Simulation summary

Formula  Space group  Theory  Remark  ΔH_f [eV per atom]  expt.
Ni3AuIn8  Ibam  r²SCAN+rVV10  doubtful: it includes the strain energy of another functional's geometry  -0.15  -
Fe5Si3  Im-3m  MACE-MPA-0 (machine-learned potential)  -  -0.39  Fe5Si3 (P63/mcm): formation enthalpy -245 kJ/mol (298 K)
Mg2Cd2Zn4Te3Se5  Pm  PBEsol  -  -0.62  -
Mg2Pt4Pd2B  I4/mmm  r2SCAN  -  -0.69  -
Fe4Pt4Ni5  I4/m  r2SCAN  -  -0.21  -
TiCu2Ni3  Imm2  optB88-vdW  -  -0.15  -
WPt2Ge3  Pmc21  PET-OMAD-S (machine-learned potential)  -  -0.32  -
Pd2Ni3GeSi3  Amm2  PBEsol  -  -0.45  -
Zn3Al2Se6  R3  PBEsol  -  -0.73  -
H2MgHgO2F2  Pm  PBEsol+D3  doubtful: it includes the strain energy of another functional's geometry  -1.79  -
Y2NCl3  Pbcn  mBEEF  doubtful: it includes the strain energy of another functional's geometry  -2.45  -
HfGe  Cmcm  MS-PBEl  doubtful: it includes the strain energy of another functional's geometry  -0.69  -